{"formula": "NOBr", "sg": "Pnma", "xc": "hybrid DFT (HSE06)", "computed minimum direct band gap [eV]": 2.57}
{"formula": "PX-phase PbTiO3", "xc": "r2SCAN+rVV10", "theoretical density [g cm⁻³]": 6.98, "energy above the lowest-energy combination of other phases [meV atom⁻¹]": 21, "E_coh [eV per atom]": 5.89, "experiment": "PbTiO3 (macedonite, tetragonal perovskite, P4mm): density 7.82 g/cm³"}
{"formula": "UNiAl", "sg": "P-62m", "xc": "DFT (r2SCAN)", "V/N [A^3/atom]": 18}
{"formula": "Cr2OS2", "sg": "P4/mmm", "xc": "DFT (PBE)", "maximum local moment m_max [μ_B]": 2.08, "μ_0M_s [T]": 0.00, "energy of the lowest non-ferromagnetic order relative to the ferromagnetic state [meV per magnetic atom]": -304.4}